At the r2SCAN+rVV10 with HSE06 band edges level, a film of ε-Cu15Si4 (110) on cubic RuSi (110) (remark: this method failed a lab check: a barrier's change between two metals on one substrate) shows an n-type SBH of 0.45 eV and a p-type SBH of 0.25 eV.

At the r2SCAN with HSE06 band edges level, a LaZn4 contact to InAlAs2 (001) (remark: this method failed its lab check) shows an n-type SBH of 0.27 eV and a p-type SBH of 1.09 eV.